Calculated properties

crystal  case  functional  remark  net Ru growth per cycle at 100 °C [atoms/nm²]  net Ru growth per cycle at 200 °C [atoms/nm²]  net Ru growth per cycle at 300 °C [atoms/nm²]
thermal ALD of Ru on Ru(0001) using Ru(CO)5 and CH3CH(CH3)OH  doses: 10 Pa for 2 s then 100 Pa for 10 s, with 5 s purges  a mean-field microkinetic model on rev-vdW-DF2 (worse than guessing on published processes)  this model missed its lab check; the model has no sink for the precursor's carbon, so any that stays limits growth; unlimited, CVD-like growth from an endless supply of gas, with solid C favoured  3.2  980  78000